{"formula": "Co2HfSi2", "sg": "I4/mmm, No. 139", "case": "under 4 GPa pressure", "xc": "PBEsol", "bulk modulus B [GPa]": 224}
{"formula": "Sc2HfAu2", "sg": "P-3m1, No. 164", "xc": "PBEsol", "bulk modulus B [GPa]": 106}
{"formula": "ScNiAl2", "sg": "Cmcm", "xc": "PET-OMAD-S (machine-learned potential)", "bulk modulus B [GPa]": 103}
{"formula": "CaZrPt2Sn", "sg": "I-4m2, No. 119", "xc": "PBEsol", "bulk modulus B [GPa]": 117}
{"formula": "NbMoS3Se", "sg": "P3m1, No. 156", "xc": "HSE06+D3(BJ)", "bulk modulus B [GPa]": 69}
{"formula": "Ge2SnN4", "sg": "R3m, No. 160", "xc": "PBEsol", "bulk modulus B [GPa]": 205}
{"formula": "Ba2YAsO6", "sg": "Fm-3m, No. 225", "xc": "PBEsol", "bulk modulus B [GPa]": 151}
{"formula": "ScAgNiSn", "sg": "F-43m, No. 216", "xc": "HSE06", "bulk modulus B [GPa]": 114}
{"formula": "Ga2Al2As3Sb", "sg": "R3m", "xc": "PET-OMAD-S (machine-learned potential)", "bulk modulus B [GPa]": 59}
{"formula": "NbMo2", "sg": "P4/nmm, No. 129", "xc": "PBEsol", "bulk modulus B [GPa]": 244}
{"formula": "HfZr3P2", "sg": "I4mm, No. 107", "xc": "PET-OMAD-S (machine-learned potential)", "bulk modulus B [GPa]": 142}
{"formula": "Co3Al2Ga", "sg": "P-3m1, No. 164", "xc": "PET-OMAD-S (machine-learned potential)", "bulk modulus B [GPa]": 181}
{"formula": "Rh2ZnMg", "sg": "P4/mmm, No. 123", "xc": "MACE-MPA-0 (machine-learned potential)", "bulk modulus B [GPa]": 126}
{"formula": "La2Rh3Zn", "sg": "R-3m", "xc": "PBEsol", "bulk modulus B [GPa]": 127}
{"formula": "Ba2Au2Zn", "sg": "Immm, No. 71", "xc": "PBEsol", "bulk modulus B [GPa]": 40}
{"formula": "VGeSb", "sg": "I4mm, No. 107", "xc": "PET-OMAD-S (machine-learned potential)", "bulk modulus B [GPa]": 114}